Calculated properties

| compound | symmetry | theory | result |
|---|---|---|---|
| Au2CaEuGe2 | #44 | r2SCAN | EFG asymmetry parameter η at the Eu site 0.06 |
| Pt4TaZr | #12 | r2SCAN | EFG asymmetry parameter η at the Ta site 0.51 |
| SrY3Ir | P21/m | r2SCAN | EFG asymmetry parameter η at the Sr site 0.08; main component Vzz of the EFG tensor at Ir -24.6 ×10²¹ V/m²; EFG asymmetry parameter η at the Ir site 0.39 |
| AgAuLaSr | #38 | r2SCAN | EFG asymmetry parameter η at the Ag site 0.29; main component Vzz of the EFG tensor at Au 16.8 ×10²¹ V/m²; EFG asymmetry parameter η at the Au site 0.93 |
| MnO6Sr2Ta | #14 | r2SCAN+U | EFG asymmetry parameter η at the Ta site 0.15 |
| AuHgS2Tl | #13 | r2SCAN+rVV10 | EFG asymmetry parameter η at the Tl site 0.94; main component Vzz of the EFG tensor at Hg -17.2 ×10²¹ V/m²; EFG asymmetry parameter η at the Hg site 0.96; absolute value of the nuclear quadrupole coupling constant of mercury 161 MHz; highest-frequency Hg NQR line 92.1 MHz |
| AgBa2Bi3Pt4 | #115 | r2SCAN+rVV10 | EFG asymmetry parameter η at the Ba site 0.28 |
| AlB2Ir5Sc2 | #127 | r2SCAN | EFG asymmetry parameter η at the B site 0.57 |
| CoIr2Rh2 | #71 | r2SCAN | EFG asymmetry parameter η at the Co site 0.33; EFG asymmetry parameter η at the Rh site 0.25 |
| La2Au2Bi | P4/mbm | r2SCAN+rVV10 | EFG asymmetry parameter η at the La site 0.24; main component Vzz of the EFG tensor at Au -11.6 ×10²¹ V/m²; EFG asymmetry parameter η at the Au site 0.93 |
| TaRuRhPt | Pmmm | r2SCAN | EFG asymmetry parameter η at the Rh site 0.27; main component Vzz of the EFG tensor at Pt 4.98 ×10²¹ V/m²; EFG asymmetry parameter η at the Pt site 0.07 |
| RhIrZn2 | Cm | r2SCAN | EFG asymmetry parameter η at the Rh site 0.79; main component Vzz of the EFG tensor at Ir -4.35 ×10²¹ V/m²; EFG asymmetry parameter η at the Ir site 0.63; absolute value of the nuclear quadrupole coupling constant of iridium 85.8 MHz; highest-frequency Ir NQR line 45.6 MHz |